When diffusion of interstitial W in Pd2Si (space group P-62m, #189) is calculated with r²SCAN, the Bader charge on W at the saddle point is 0.82 e, the μ(W) at the transition state is 0 μ_B, the relaxation volume ΔV_rel at the transition state is 27.0 Å³, the closest W-Si contact in the saddle-point configuration is 2.41 Å and the closest W-Pd contact in the saddle-point configuration is 2.43 Å.
We ran r2SCAN+rVV10 on La-W co-doped m-Hf0.5Zr0.5O2 (P21/c), 6.25 cat% La and 3.12 cat% W (unstressed, disorder represented by a single Zr15Hf14La2WO64 quasirandom cell) and found that its monoclinic cell angle is 98.8 ° and its volume per cation site is 35.31 Å³.
When an O atom (bonded to 2 Ga and 1 Zn; 2.90 Å from the defect) at an O vacancy holding one H (charge +1; as H on metal; the missing O was bonded to 2 Ga and 1 Zn; nearest metals Ga at 1.8 Å, Zn at 2.1 Å, Ga at 2.8 Å, Zn at 2.9 Å and Ga at 3.2 Å) in amorphous ternary oxide containing gallium and zinc in a mole ratio of 1 to 1 is calculated with HSE06 on r2SCAN geometries (remark: such values missed their lab check; a learned potential made the glass), the oxygen-17 quadrupolar coupling C_Q is 6.05 MHz.
We ran HSE on Sc replacing Al near the interface of an amorphous Al2O3 layer on amorphous InGaZnO4 (0.5 Å into the amorphous Al2O3 from interface 2, at a site bonded to 4 O, Fermi level at the VBM of amorphous InGaZnO4, against hcp Sc and fcc Al) (remark: one site in one model; a hybrid's energy for a metal is a doubtful reference; not checked against measurements) and found that its E_form(q = 0) is -0.41 eV.
When an O atom (in C10H14CuO4; bonded to C, and to Cu of the surface; one of 2 alike) of the adsorbed product of the step Cu(acac)2 → Cu(acac)* + acac* on pristine copper (111) substrate (adsorbate coverage of 1.14 per nm²) is calculated with RPBE ΔSCF on r2SCAN+rVV10 geometries (remark: its lab check passed, but had no case like this; the product may have lower forms), the O 1s core-level binding energy relative to E_F (calibrated against one experimental peak) is 530.82 eV.
We ran r2SCAN ΔSCF on r2SCAN+rVV10 geometries on a W atom (bonded to 4 N, and to 2 Si of the surface) of intact adsorbed W(NtBu)2(NMe2)2 on bare C54-TiSi2(001) (coverage 0.64 per nm²) (remark: its lab check passed, but had no case like this; the thin slab distorts; the surface is metastable, as it has a lower form; partly dissociated, with a bond stretched by over 18%; its calibration, in a metal, may not carry over; a bond of the surface opens; less sure for a transition metal in a compound) and found that its W 4f7/2 core-level binding energy relative to E_F (calibrated against one experimental peak) is 32.06 eV.
We ran r²SCAN on an In atom (bonded to 6 O; 2.61 Å from the defect) at interstitial H (charge -1; as a hydroxyl; nearest metals Zn at 2.6 Å, In at 2.6 Å, In at 2.9 Å, In at 2.9 Å and In at 3.0 Å) in amorphous multicomponent oxide with In, Ga and Zn cations in a mole ratio of 2:1:2 (remark: not checked against measurements; a learned potential made the glass; it may ionize in a larger cell; metals trap two of the electrons, and in HSE06 such forms are almost never as stable as charge +1; without the cell's charged background, about 0.2 eV higher per unit of positive charge; with the core hole its sign may differ) and found that its In 1s binding energy shift in the initial-state approximation, relative to the In mean in the pristine film is -0.79 eV and its initial-state In 1s core-level binding energy shift relative to the same atom in the defect-free structure is -0.28 eV.
We ran r2SCAN+rVV10 on rock salt ZnO with Ce on 4.17% of the cation sites and compensating vacancies on 4.17% of the cation sites (stress-free, one quasi-random Zn44Ce2O48 cell) and found that its average Bader charge of Ce is 2.31 e, its average Bader charge of Zn is 1.33 e and its average Bader charge of O is -1.32 e.
When the In–P complex (In_Ge–P_Ge) in Ge (at the measured lattice, charge 0, C3v symmetry, local vibrational mode: the 2nd highest of 2) is calculated with RPBE, the harmonic wavenumber for a supercell of 64 lattice sites with single-k-point sampling is 339 cm^-1.
We ran r2SCAN + T-matrix and Boltzmann transport on a Fe interstitial (Fe_i) in AlSb (charge state +1, 3 unpaired electrons, free-carrier scattering neglected, defect concentration 1 × 10²⁰ cm⁻³, T = 300 K, RTA) (remark: this method missed its lab check on dopants that give free carriers; the defect's scattering is probably a little low; leaves out scattering by the defect's spin or reorientation) and found that its cut-off frequency below which phonon modes account for 50% of the lattice heat conduction is 1.3 THz and its mean free path below which phonons carry 50% of the heat is 230 nm.
When the Fe–Zn complex (Fe_Ga–Zn_Ga) in β-Ga2O3 (space group C2/m, #12) (charge +1, spin 3/2, on the Ga site with 4 O at a mean 1.84 Å and the Ga site with 6 O at a mean 2.00 Å, about C1 symmetry, nucleus: O with 1 Fe at 1.81 Å and 2 Ga at 1.93 to 2.07 Å, 1.81 Å from the atom with the most spin) is calculated with DD-PBE0 on HSE06 geometries (remark: the ground state is unsure), the Fermi contact hyperfine coupling a_iso of ¹⁷O is -7.34 MHz, the ¹⁷O dipolar hyperfine coupling T (A∥ = a_iso + 2T) is 7.94 MHz, the ¹⁷O C_Q is -6.93 MHz and the spin-up minus spin-down electron count in the atom's Voronoi cell is 0.041 electrons.
We ran optB88-vdW//rev-vdW-DF2 on MoOBr2(ads) → MoOBr(ads) + Br(ads) on Si-terminated Mo5Si3(110) (remark: the same calculation in rev-vdW-DF2 missed its lab check) and found that its energy barrier for the surface reaction from the adsorbed initial state is 0.93 eV.
We ran TASK on a regular N atom (as a self-trapping site) near the interface of SiO2 on Si3N4 (a-Si3N4 side, 6.2 Å from interface 2, site with 3 Si nearest neighbors) (remark: one site in one model; shallow levels aren't counted) and found that its charge state stable throughout the band gap of amorphous Si3N4 is 0.00 e.
When SiH3SiH2SiH2 adsorbed on Co/Si-terminated CoSi(100) precovered with 8.5 Cl per nm² (1.17 nm² cell) is calculated with RPBE//rev-vdW-DF2 (remark: the same calculation in rev-vdW-DF2 missed its lab check on clean surfaces; the surface itself rearranges; the layer rearranges into a higher form than its reference, and a lower one may exist), the E_form using SiH4 gas and H2 gas as references is 1.97 eV.
We ran HSE on Be on Ga's site next to Ca on Ga's site in wurtzite GaN (space group P63mc) (charge -1, spin 1/2, about C1 symmetry, nucleus: N with 1 Be at 1.80 Å, 2 Ga at 1.96 to 1.98 Å and 1 Ca at 2.25 Å, with the most spin) and found that its isotropic ¹⁴N hfcc is 30.8 MHz, its ¹⁴N anisotropic hyperfine constant b (A∥ = a + 2b) is 36.8 MHz, its ¹⁴N quadrupole coupling constant e²qQ/h is 4.20 MHz, its η_Q is 0.31, its spin-up minus spin-down electron count in the atom's Voronoi cell is 0.784 electrons and its local s-channel spin population (PAW-sphere projection) is 0.021 electrons.
We ran r²SCAN on P_W substitutional defect in amorphous WN (mean value over the sites sampled) (remark: not checked against measurements; a learned potential made the glass; only 1 site gave a value; sites were chosen for an easy hop of the host's atom) and found that its energy gained on bringing a W vacancy from far away to a neighbouring site is -0.15 eV and its activation energy of the vacancy hop relative to that of W itself (difference in barriers minus vacancy binding) is -1.35 eV.
When Cu_Al at the CSL interface between Al3Sc(111) and 3C-SiC(111) with Si termination of the 3C-SiC (areal solute density 1/1.16 nm⁻², commensurate 4:13 surface cells, θ = 13.9°, ε(SiC) = 4.1%, 4.1%) is calculated with r²SCAN (remark: not checked against measurements; an idealized interface, with no sites tried inside the SiC; the conductor would break within itself first; includes a transfer of charge that parted faces wouldn't have), the surface segregation energy from a substitutional site in bulk Al3Sc to the SiC fracture surface (negative if favorable) is 1.66 eV.
When one He atom in amorphous-phase As2Se3 (lowest-energy interstitial site of one cell, centre 2.81 Å from the nearest pristine host atom, shortest contact with the host He···Se 3.12 Å) is calculated with PBE0-D3(BJ) on r2SCAN+rVV10 geometries (remark: not checked against measurements; a learned potential made the glass), the energy of solution from the gas phase (negative if energetically favourable) is 0.00 eV.
When Ru randomly substituted for Hf in HfN (space group Fm-3m, #225) (c = 12.0/100 per lattice site, or 24% relative to Hf sites only) is calculated with LDA on PBEsol geometries (remark: not fully relaxed), the g(E_F), electronic density of states per atom at the Fermi level is 0.24 states/(eV atom).
We ran r2SCAN+rVV10//rev-vdW-DF2 on the reaction Mo(PhMe)2* → Mo(cyclo[C(CH2)CHCHCHCHCH])(PhMe)* + H* on Mo(110) precovered with 9.1 O per nm² (1.75 nm² cell) (remark: the same calculation in rev-vdW-DF2 missed its lab check on clean surfaces' barriers; the barrier may be too high, as the path starts above the reactants' lowest state; the layer rearranges into a higher form than its reference, and a lower one may exist) and found that its reverse barrier referenced to the products adsorbed separately is 3.00 eV.
When the reaction AlH(CH3)2* → AlH(CH3)* + CH3* on Al/Sc-terminated Al3Sc(111) precovered with 8.6 Br per nm² (1.16 nm² cell) is calculated with harmonic transition-state theory on rev-vdW-DF2 (remark: this method missed its lab check on clean surfaces' barriers; an adsorbed state may be short-lived; no saddle, and the path may rise further), the log10 k_b (s⁻¹ per site, unit coverages) at 300 °C is 7.0.
When an ordered monolayer of the thiol C12H23F3S (R-SH → RS* + ½ H2, R = 12,12,12-trifluorododecyl) on pristine (111) facet of Ni (4.81 molecules/nm², 1 per cell) is calculated with r2SCAN+rVV10 on rev-vdW-DF2 geometries (remark: not checked against measurements; uncertain by about 0.2 μB), the change in the ferromagnetic slab's spin magnetic moment on monolayer formation is -0.4 μB per molecule.
When F at the coincidence-site-lattice (CSL) interface of Cu(111) and trigonal Ta2N(0001) with Ta termination (areal solute density 1/0.72 nm⁻², commensurate 13:9 surface cells, θ = 13.9°, ε(Ta2N) = -1.2%, -1.2%) is calculated with GGA-PBEsol (remark: not checked against measurements; an idealized interface, with no sites tried inside the Ta2N), the minimum segregation energy over all sites, relative to a substitutional site in bulk Cu (negative if bound) is -1.14 eV.
We ran r²SCAN on an O atom (bonded to 1 In and 3 Zn; to 2 In and 2 Zn without the defect; 2.49 Å from the defect) at interstitial H (charge -1; as H on metal; nearest metals Zn at 1.7 Å, In at 1.8 Å, Zn at 2.7 Å, Zn at 2.8 Å and Zn at 3.0 Å) in amorphous In-Ga-Zn oxide (In:Ga:Zn = 2:1:3) (remark: such values missed their lab check; a learned potential made the glass; usually not the lowest form at this charge; includes a lasting rearrangement of the glass) and found that its oxygen-17 quadrupolar coupling C_Q is -1.89 MHz and its asymmetry parameter η of the electric field gradient tensor is 0.80.
We ran r2SCAN on r2SCAN+rVV10 geometries on a surface O atom (bonded to Si, and to Sb of the adsorbate; 0.3 Å below the adsorbate-free surface's top heavy atom) beside the adsorbed product of the step O-SbCl2* + H → O-SbCl* + HCl (earlier: SbCl3 binds at O-H and loses Cl as HCl) on (101) face of alpha-cristobalite SiO2 carrying 4.9 hydroxyls per square nanometre as single silanols (adsorbate coverage of 0.61 per nm²) (remark: the product may have lower forms) and found that its Bader charge on O in the ground state is -1.47 e.
When TiAl (space group P4/mmm, #123) (CuAu-type (L1₀), [110] tension under uniaxial stress) is calculated with r²SCAN (remark: past the first instability in r2SCAN), the strain energy at 16.2% tensile strain is 120.6 meV atom⁻¹ and the strain energy at 17.5% tensile strain is 131.4 meV atom⁻¹.
When an O atom (bonded to 1 In and 2 Ga; 3.46 Å from the defect) at interstitial H (charge +1; as a hydroxyl; nearest metals Zn at 2.5 Å, Zn at 2.5 Å, In at 2.7 Å, In at 2.7 Å and In at 2.7 Å) in amorphous multicomponent oxide with In, Ga and Zn cations in a mole ratio of 1:1:2 is calculated with HSE06 on r2SCAN geometries (remark: such values missed their lab check; a learned potential made the glass; includes a lasting rearrangement of the glass), the oxygen-17 quadrupolar coupling C_Q is -3.97 MHz.
When S on C's site next to interstitial C in C (space group Fd-3m) (charge +2) is calculated with r²SCAN (remark: such values missed their lab check; one k-point can split like atoms by about 0.3 eV), the initial-state C 1s core-level binding energy shift relative to the pristine crystal for an atom 0.9 Å from the defect center is 0.48 eV, the initial-state C 1s core-level binding energy shift relative to the pristine crystal for an atom 1.3 Å from the defect center is 1.86 eV, the initial-state C 1s core-level binding energy shift relative to the pristine crystal for an atom 1.9 Å from the defect center is 2.22 eV, the initial-state C 1s core-level binding energy shift relative to the pristine crystal for an atom 2.0 Å from the defect center is 2.40 eV, the initial-state C 1s BE shift vs. pristine bulk (one atom at 2.1 Å from the defect center, lower-valued of 2 distinct environments there) is 2.22 eV and the initial-state C 1s core-level binding energy shift relative to the pristine crystal for an atom 2.1 Å from the defect center (higher value of 2 inequivalent site types at that distance) is 2.44 eV.
When the C–Zn complex (C_O–Zn_Al) in alpha-Al2O3 (q = +1, point group C1) is calculated with RPBE at r2SCAN's lattice, the mean separation of the defect's carbon atom from 2 neighbouring oxygen atoms is 1.555 Å.
We ran ωB97X-D3(BJ) on the insertion TaF5(g) + SiHCl(g) → Ta(SiHClF)F4(g) and found that its product Ta-F distance for the bond that was broken is 3.58 Å, its residual Ta···F Mayer bond order in the product after cleavage of that bond is 0.02, its newly formed Ta–Si bond distance in the product is 2.61 Å, its Ta–Si Mayer bond order in the product (new bond) is 0.92, its newly formed Si–F bond distance in the product is 1.60 Å and its Si–F Mayer bond order in the product (new bond) is 1.13.
We ran ωB97M-V//ωB97X-D3(BJ) on the gas-phase insertion Pt(CH3)3Cp + SiHCl → Pt(SiHClCH3)(CH3)2Cp (remark: this method missed its lab check on transition metals' reaction enthalpies) and found that its ΔH_rxn at 298 K is -332.9 kJ/mol, its reaction free energy ΔG at 100 °C and 1 bar is -262.4 kJ/mol, its reaction free energy ΔG at 200 °C and 1 bar is -243.4 kJ/mol, its reaction free energy ΔG at 300 °C and 1 bar is -224.6 kJ/mol and its reaction free energy ΔG at 400 °C and 1 bar is -205.9 kJ/mol.
We ran r2SCAN+rVV10 on a substitutional Cu impurity at the Hf site (Cu_Hf) in 1T-HfS2 (space group P-3m1, #164) (remark: this charge state isn't settled) and found that its distance between Cu and its nearest neighbor S in the -1 charge state is 2.46 Å and its Δr(Cu) from the lattice site, q = -1 is 0.00 Å.